Simulation summary

We ran r2SCAN meta-GGA on LaZrN$_{2}$ (#166) and found that its reflectance difference between polarizations at 633 nm is 4 points, its ⟨ε$_{2}$^inter⟩ (λ = 800–2500 nm) is 7.9, its ⟨σ$_{abs}$⟩/V over the 700–1350 nm band for a small sphere in H₂O is 20.5 μm² per μm³ and its ⟨σ$_{abs}$⟩/V over the 400–700 nm band for a small sphere in H₂O is 20.6 μm² per μm³.
We ran r2SCAN meta-GGA on Nd$_{3}$ON$_{2}$ (#164) and found that its reflectance difference between polarizations at 633 nm is 23 points, its ⟨ε$_{2}$^inter⟩ (λ = 800–2500 nm) is 11.9, its ⟨σ$_{abs}$⟩/V over the 700–1350 nm band for a small sphere in H₂O is 33.4 μm² per μm³ and its ⟨σ$_{abs}$⟩/V over the 400–700 nm band for a small sphere in H₂O is 12.1 μm² per μm³.
When Y$_{2}$ON (#141) is calculated with r2SCAN meta-GGA, the reflectance difference between polarizations at 633 nm is 5 points, the ⟨ε$_{2}$^inter⟩ (λ = 800–2500 nm) is 4.8, the ⟨σ$_{abs}$⟩/V over the 700–1350 nm band for a small sphere in H₂O is 3.4 μm² per μm³ and the ⟨σ$_{abs}$⟩/V over the 400–700 nm band for a small sphere in H₂O is 57.9 μm² per μm³.
When LiCu$_{2}$ZnTe$_{4}$ (#121) is calculated with r2SCAN+rVV10, the reflectance difference between polarizations at 633 nm is 8 points.
We ran r2SCAN meta-GGA on LaCI (#12) and found that its reflectance difference between polarizations at 633 nm is 34 points, its ⟨ε$_{2}$^inter⟩ (λ = 800–2500 nm) is 8.0, its ⟨σ$_{abs}$⟩/V over the 700–1350 nm band for a small sphere in H₂O is 19.7 μm² per μm³ and its ⟨σ$_{abs}$⟩/V over the 400–700 nm band for a small sphere in H₂O is 10.9 μm² per μm³.
We ran r2SCAN meta-GGA on Ca$_{11}$Bi$_{2}$O$_{11}$ (#139) and found that its reflectance difference between polarizations at 633 nm is 49 points.
When Mg3Sc4O8 (R-3m) (wavelength: 633, thickness: 10) is calculated with r2SCAN meta-GGA, the reflectance difference between polarizations at 633 nm is 14 points, the ⟨σ$_{abs}$⟩/V over the 400–700 nm band for a small sphere in H₂O is 5.2 μm² per μm³, the ⟨σ$_{abs}$⟩/V over the 700–1350 nm band for a small sphere in H₂O is 32.1 μm² per μm³ and the ⟨ε$_{2}$^inter⟩ (λ = 800–2500 nm) is 5.5.
When AgWO3 (Pm-3m) is calculated with r2SCAN meta-GGA, the reflectance difference between polarizations at 633 nm is 0 points, the ⟨ε$_{2}$^inter⟩ (λ = 800–2500 nm) is 4.5, the ⟨σ$_{abs}$⟩/V over the 700–1350 nm band for a small sphere in H₂O is 15.3 μm² per μm³ and the ⟨σ$_{abs}$⟩/V over the 400–700 nm band for a small sphere in H₂O is 33.1 μm² per μm³.
We ran r2SCAN meta-GGA on Li$_{4}$MgZr$_{15}$N$_{20}$ (#87) and found that its reflectance difference between polarizations at 633 nm is 11 points, its ⟨ε$_{2}$^inter⟩ (λ = 800–2500 nm) is 4.6, its ⟨σ$_{abs}$⟩/V over the 700–1350 nm band for a small sphere in H₂O is 27.7 μm² per μm³ and its ⟨σ$_{abs}$⟩/V over the 400–700 nm band for a small sphere in H₂O is 11.1 μm² per μm³.
We ran r2SCAN meta-GGA on FeW2O6 (Immm) (wavelength: 633, thickness: 10) and found that its reflectance difference between polarizations at 633 nm is 31 points, its ⟨σ$_{abs}$⟩/V over the 400–700 nm band for a small sphere in H₂O is 24.7 μm² per μm³, its ⟨σ$_{abs}$⟩/V over the 700–1350 nm band for a small sphere in H₂O is 26.5 μm² per μm³ and its ⟨ε$_{2}$^inter⟩ (λ = 800–2500 nm) is 8.0.
When NbWO$_{4}$ (#65) is calculated with r2SCAN meta-GGA, the reflectance difference between polarizations at 633 nm is 62 points.
When MgTaN2 (I41/amd) is calculated with r2SCAN meta-GGA, the reflectance difference between polarizations at 633 nm is 53 points, the ⟨ε$_{2}$^inter⟩ (λ = 800–2500 nm) is 2.9, the ⟨σ$_{abs}$⟩/V over the 700–1350 nm band for a small sphere in H₂O is 3.4 μm² per μm³ and the ⟨σ$_{abs}$⟩/V over the 400–700 nm band for a small sphere in H₂O is 31.0 μm² per μm³.
When CaSc$_{2}$Se$_{3}$ (#164) is calculated with r2SCAN meta-GGA, the reflectance difference between polarizations at 633 nm is 34 points, the ⟨ε$_{2}$^inter⟩ (λ = 800–2500 nm) is 13.1, the ⟨σ$_{abs}$⟩/V over the 700–1350 nm band for a small sphere in H₂O is 18.5 μm² per μm³ and the ⟨σ$_{abs}$⟩/V over the 400–700 nm band for a small sphere in H₂O is 20.8 μm² per μm³.
When Sr2Ag4Nb3O10 (Cmmm) is calculated with r2SCAN+rVV10, the reflectance difference between polarizations at 633 nm is 20 points.
When BaSc4O6 (Cmcm) is calculated with r2SCAN meta-GGA, the reflectance difference between polarizations at 633 nm is 20 points, the ⟨ε$_{2}$^inter⟩ (λ = 800–2500 nm) is 8.9, the ⟨σ$_{abs}$⟩/V over the 700–1350 nm band for a small sphere in H₂O is 30.0 μm² per μm³ and the ⟨σ$_{abs}$⟩/V over the 400–700 nm band for a small sphere in H₂O is 16.7 μm² per μm³.
When Sn$_{2}$SbO$_{6}$ (#136) is calculated with r2SCAN meta-GGA, the reflectance difference between polarizations at 633 nm is 9 points, the ⟨ε$_{2}$^inter⟩ (λ = 800–2500 nm) is 1.5, the ⟨σ$_{abs}$⟩/V over the 700–1350 nm band for a small sphere in H₂O is 17.6 μm² per μm³ and the ⟨σ$_{abs}$⟩/V over the 400–700 nm band for a small sphere in H₂O is 10.7 μm² per μm³.
When Sr$_{3}$YO$_{4}$ (#13) is calculated with r2SCAN+rVV10, the reflectance difference between polarizations at 633 nm is 4 points, the ⟨ε$_{2}$^inter⟩ (λ = 800–2500 nm) is 1.0, the ⟨σ$_{abs}$⟩/V over the 700–1350 nm band for a small sphere in H₂O is 55.4 μm² per μm³ and the ⟨σ$_{abs}$⟩/V over the 400–700 nm band for a small sphere in H₂O is 4.4 μm² per μm³.
We ran r2SCAN meta-GGA on SrNd$_{2}$B$_{15}$H$_{2}$ (#139) and found that its reflectance difference between polarizations at 633 nm is 7 points, its ⟨ε$_{2}$^inter⟩ (λ = 800–2500 nm) is 14.1, its ⟨σ$_{abs}$⟩/V over the 700–1350 nm band for a small sphere in H₂O is 24.6 μm² per μm³ and its ⟨σ$_{abs}$⟩/V over the 400–700 nm band for a small sphere in H₂O is 8.8 μm² per μm³.
When Lu$_{2}$Hf$_{5}$N$_{8}$ (#139) is calculated with r2SCAN meta-GGA, the reflectance difference between polarizations at 633 nm is 5 points, the ⟨ε$_{2}$^inter⟩ (λ = 800–2500 nm) is 1.1, the ⟨σ$_{abs}$⟩/V over the 700–1350 nm band for a small sphere in H₂O is 30.5 μm² per μm³ and the ⟨σ$_{abs}$⟩/V over the 400–700 nm band for a small sphere in H₂O is 6.7 μm² per μm³.
We ran r2SCAN+rVV10 on In$_{4}$S$_{5}$ (#166) and found that its reflectance difference between polarizations at 633 nm is 42 points and its red-green coordinate a* minus yellow-blue coordinate b* is 24.
We ran r2SCAN+rVV10 on GaHfNI (Cmcm) and found that its reflectance difference between polarizations at 633 nm is 34 points.
When BaLaAg$_{2}$O$_{4}$ (#123) is calculated with r2SCAN meta-GGA, the reflectance difference between polarizations at 633 nm is 16 points and the red-green coordinate a* minus yellow-blue coordinate b* is 11.
When ordered Na$_{0.5}$Li$_{1.5}$CuSn (#122) is calculated with r2SCAN meta-GGA, the reflectance difference between polarizations at 633 nm is 2 points and the red-green coordinate a* minus yellow-blue coordinate b* is 80.
We ran r2SCAN meta-GGA on Ca$_{2}$Te$_{2}$O$_{7}$ (#227) and found that its reflectance difference between polarizations at 633 nm is 0 points.
When NaSc2S3 (No. 164) is calculated with r2SCAN+rVV10, the reflectance difference between polarizations at 633 nm is 7 points.
When Sr2Te5Br2 (Cmcm) is calculated with r2SCAN meta-GGA, the reflectance difference between polarizations at 633 nm is 77 points.
When Mg$_{2}$PdAgGeSb (#24) is calculated with r2SCAN+rVV10, the reflectance difference between polarizations at 633 nm is 4 points and the red-green coordinate a* minus yellow-blue coordinate b* is 60.
We ran r2SCAN meta-GGA on CaYHf$_{2}$N$_{4}$ (#10) and found that its reflectance difference between polarizations at 633 nm is 3 points, its ⟨ε$_{2}$^inter⟩ (λ = 800–2500 nm) is 0.8, its ⟨σ$_{abs}$⟩/V over the 700–1350 nm band for a small sphere in H₂O is 35.8 μm² per μm³ and its ⟨σ$_{abs}$⟩/V over the 400–700 nm band for a small sphere in H₂O is 4.0 μm² per μm³.
When ordered Ba$_{0.5}$Sr$_{0.5}$AgO$_{2}$ (#123) is calculated with r2SCAN meta-GGA, the reflectance difference between polarizations at 633 nm is 41 points and the red-green coordinate a* minus yellow-blue coordinate b* is -9.0.
We ran r2SCAN meta-GGA on BaC$_{6}$F (#194) and found that its reflectance difference between polarizations at 633 nm is 67 points, its ⟨ε$_{2}$^inter⟩ (λ = 800–2500 nm) is 0.4, its ⟨σ$_{abs}$⟩/V over the 700–1350 nm band for a small sphere in H₂O is 5.0 μm² per μm³ and its ⟨σ$_{abs}$⟩/V over the 400–700 nm band for a small sphere in H₂O is 41.1 μm² per μm³.
We ran r2SCAN meta-GGA on Ba7Bi8O24 (I-4) and found that its reflectance difference between polarizations at 633 nm is 0 points, its ⟨ε$_{2}$^inter⟩ (λ = 800–2500 nm) is 10.3, its ⟨σ$_{abs}$⟩/V over the 700–1350 nm band for a small sphere in H₂O is 26.7 μm² per μm³ and its ⟨σ$_{abs}$⟩/V over the 400–700 nm band for a small sphere in H₂O is 10.8 μm² per μm³.
When CaHf$_{3}$S$_{6}$ (#12) (wavelength: 633, thickness: 10) is calculated with DFT (PBEsol), the reflectance difference between polarizations at 633 nm is 9 points, the ⟨σ$_{abs}$⟩/V over the 400–700 nm band for a small sphere in H₂O is 10.2 μm² per μm³, the ⟨σ$_{abs}$⟩/V over the 700–1350 nm band for a small sphere in H₂O is 16.7 μm² per μm³ and the ⟨ε$_{2}$^inter⟩ (λ = 800–2500 nm) is 0.1.